Computed values

crystal  symmetry  case  theory  remark  result
Co3Ga2Ge2 (100) surface  Immm, orthorhombic  9.7 Å film  PBEsol  -  specific surface energy 1.38 J/m^2
Ag2Cu3Al8  Cmmm  Zn substituting for Ag, 1 in 4  HSE06  -  energy of substitution 0.32 eV
TiNi2Si6 (10-10) surface  P-3m1, trigonal  12.8 Å film  PET-OMat-S (machine-learned potential)  -  specific surface energy 1.38 J/m^2
MgLa2Sn8  Cmmm  Ge substituting for Sn (site 2 of 3), 1 in 24  SevenNet-0 (machine-learned potential)  -  energy of substitution 0.13 eV
MnFe4Al3 (110) surface  P4/mmm, tetragonal  9.9 Å film  PBEsol  doubtful  magnetization M 0.66 μ_B/atom
SrYBS4  P21/m  neutral S vacancy (site 2 of 3), 28-atom cell  HSE06  doubtful  calculated widest band gap in the vicinity of the Fermi level 1.365 eV
silver tetrabromomercurate(II)  I-42m, tetragonal  selenium-for-bromine substitution (Se_Br), 1 in 20  PBEsol  -  total magnetic moment per cell 1 Bohr magnetons; largest local magnetic moment (spin contribution) 0.276 Bohr magnetons
Au3Ag2  P4/m, tetragonal  -  PBEsol  without LO-TO splitting  highest Γ-point phonon frequency 164 cm-1